DFT results

Crystal & System & Theory & Remark & ε$_∞$,aa & b-axis optical permittivity & ε$_∞$ (E ∥ c) \\
\hline
TiO$_2$ in the rutile structure with 4 Ta in place of Ti and 1 vacant Ti site for every 12 formula units & lowest arrangement found, stress-free, space group Pmmm, the ideal rutile cell's axes a ≤ b & LDA & the same calculation in PBEsol on the r2SCAN+rVV10 structure missed its lab check; the rutile cell can't hold a distortion that may lower it & 6.55 & 6.55 & 6.96 \\